r²SCAN run on MgCd3O4 [P-43m] finished: formation energy = -1.57 eV/atom